Simulation summary

Within HSEsol, Ba3SbBO3 (space group P63/mmc) is found to have a cell volume per atom of 23.9 Å^3/atom. Within r2SCAN, Nd2O7Si2 (space group #92) is found to have a density of 5.18 g/cc and a signed distance to the hull of all other phases (positive above) of 46 meV/atom. In the lab, Nd2O7Si2 (P41) shows a density of 5382 kg/m³ (293 K). Rb2NaLiCa4I12 (space group P21/c) was studied in r2SCAN+rVV10, where its bulk modulus K equals 18 GPa. Cu28O4Si (space group #215) was studied in r2SCAN, where its density equals 7.92 g/cc, its signed distance to the hull of all other phases (positive above) equals 122 meV/atom, its cohesive energy E_c equals 4.04 eV atom⁻¹ and its DOS(E_F) equals 0.23 per eV per atom.